Computed values

* ordered Si<sub>0.5</sub>Sn<sub>0.5</sub> (P6<sub>3</sub>mc), +2% biaxial strain in the (0001) plane: GFN1-xTB (tight binding) volume 28.1 Å3/atom